Calculated properties

- Ni3Mn in #139, (100) surface, 5.2 Å thick layer: DFT (r2SCAN) (remark: not the ground state) calculated energy band gap 0.00 eV; vs experimental value: bulk Ni3Mn (ordered fcc, Pm-3m): band gap = 0 eV (metallic, no gap)
- Al2ZnW in #119: HSEsol calculated energy band gap 0.00 eV
- Al3ZnLi2Ni3Sc3 in #44: DFT (r2SCAN) formation enthalpy -0.48 eV per atom
- scheelite-type VYO4, Sc incorporated on the vanadium sublattice, site fraction 1/4: PBEsol+SOC net magnetic moment of the simulation cell (spin only) 2 μB, maximum local spin moment 0.467 μB, maximum magnitude of the site-projected orbital moment 0.002 μB
- IrRuBaGe2 in #119, (100) surface, 8.5 Å thick layer: hybrid DFT (HSE06) IP 3.86 eV
- Al2Cu8Pt3Co in #6: hybrid DFT (HSE06) (remark: doubtful) energy of mixing ΔE_mix (reference states: Pt2Cu4Al and Co2Cu4Al, both in space group R3m) -36.30 meV atom⁻¹
- ZnCdBeTe3 in #156, neutral Te antisite on the Cd site, 24-site supercell, all Δμ = 0 relative to the elemental phases: vdW-DF3-opt2 (remark: doubtful: it includes the strain energy of another functional's geometry) energy of formation 2.25 eV
- CuLa4Mg in #123: EV93 DOS within ~0.2 eV of E_F 1.428 states/eV per atom
- GaMg2 in #194, Ca incorporated on the Mg sublattice, site fraction 1/36: hybrid DFT (HSE06) (remark: doubtful: it includes the strain energy of another functional's geometry) ΔE_sub -0.81 eV
- ordered In0.8Ga0.2N in #82: SCAN+rVV10 calculated energy gap between occupied and unoccupied states 0.110 eV
- Zr3Nb3Sn2Pb in P-62m: DFT (LDA) calculated energy band gap 0.00 eV
- Fr2N2Br in #12, (010) surface, 9.9 Å thick layer: DFT-PBEsol E_vac − E_F 1.66 eV